Computed values

Crystal, Symmetry, System, Functional, Remark, E_vac − EF [eV]
Y3AsS2, P-3m1, "(10-10) surface, 3.4 Å film", DFT (PBEsol), doubtful, 4.32
(010)-oriented Al2 Ca3 Ge4 surface, "C2/m, No. 12", 6.1 Å film, DFT (r2SCAN), -, 3.79
(001)-oriented rock-salt DySe surface, -, 11.5 Å film, DFT (PBEsol), -, 2.59
(110)-oriented Au3 Ni1 Pd2 Sn6 surface, "C2/m, No. 12", 4.0 Å film, hybrid DFT (HSE06), -, 4.31
(101)-oriented ordered CoGa0.8Al0.2 surface, "P4/mmm, No. 123", 11.1 Å film, hybrid DFT (HSE06), doubtful, 4.23
PtNi5, P4/mmm, "(101) surface, 12.5 Å film", DFT (LDA), -, 4.72
(10-10)-oriented Al1 Nb1 Ni2 surface, "P63/mmc, No. 194", 10.4 Å film, DFT (PBEsol), -, 4.17
(11-20)-oriented C2 Nb1 V2 surface, "R-3m, No. 166", 9.0 Å film, DFT (r2SCAN), -, 3.66
In1 Ta3, -, "thin (110)-oriented layer, about 7 Å thick, with Cd for the outermost In", mBEEF, -, 4.72
(100)-oriented Ir1 Nb4 Ru5 surface, "P-1, No. 2", 8.9 Å film, r2SCAN+SOC, -, 4.17
Rh2CuAl, Fm-3m, "(110) surface, 8.3 Å film", rev-vdW-DF2, -, 5.16
(001)-oriented Hf4 N4 Sc1 surface, "I4/m, No. 87", 9.0 Å film, DFT (r2SCAN), -, 2.52
(110)-oriented Heusler ScPd2In surface, "Fm-3m, No. 225", 6.9 Å film, HISS, -, 4.24
(110)-oriented Au1 Pt1 Ti1 surface, "I4mm, No. 107", 4.7 Å film, HISS+SOC, -, 4.58
V2CAs2, R-3m, "sheet, 2 layers", HSE12s, -, 5.21
(101)-oriented Au2 Sn1 Y2 surface, "P42/mnm, No. 136", 10.7 Å film, HSE03, -, 3.59
(101)-oriented Ga5 La4 Y1 surface, "P4/mmm, No. 123", 14.4 Å film, r2SCAN+SOC, -, 3.28
(100)-oriented Ba1 Ge3 Rh1 surface, "I4mm, No. 107", 9.0 Å film, DFT (LDA), -, 3.43
(110)-oriented ordered Mg0.2Zn0.8Sc surface, "P4/mmm, No. 123", 9.3 Å film, DFT (PBEsol), -, 3.71
Ti2NbC2N, I4mm, "(100) surface, 9.2 Å film", r2SCAN+rVV10, -, 3.62
Al2 In1 Zn2, -, "thin (100)-oriented layer, about 10 Å thick (on the ordered crystal's own axes), with Tl for the outermost In", hybrid DFT (HSE06), -, 4.32
MoSi2-type Au2Al, I4/mmm, "(101) surface, 15.6 Å film", vdW-DF, -, 4.59
(100)-oriented Ca1 N1 Ni1 P1 surface, "P4/nmm, No. 129", 5.4 Å film, HSEsol, -, 3.23
WRu2Zn, Fm-3m, "(110) surface, 6.4 Å film", BLYP, -, 4.05
Cu3Si, -, "(0001) film, about 8 Å thick, with Pd for the outermost Cu", BLYP, doubtful, 4.56
Y2Ge3, Immm, "(001) surface, 8.3 Å film", DFT (PBEsol), -, 2.37
TiTaSn, -, "(001) film, about 7 Å thick, with Al for the outermost Sn", vdW-DF2, -, 4.65
(010)-oriented Mo1 Ta1 W5 surface, "Fmm2, No. 42", 11.2 Å film, DFT (PBEsol), -, 4.83
Rh2B, -, "(001) film, about 8 Å thick", hybrid DFT (HSE06), -, 5.12
ordered Hf0.5Zr0.5TaSe4, "C2/m, No. 12", "two-dimensional crystal, 1 layer", BEEF-vdW, -, 5.14
Cu1 Hf1 Pt2, -, "thin (100)-oriented layer, about 8 Å thick ({110} on the underlying tetragonal axes)", DFT (r2SCAN), -, 4.69
(001)-oriented Sc3 Te4 surface, "C2/m, No. 12", 6.3 Å film, DFT (r2SCAN), -, 4.86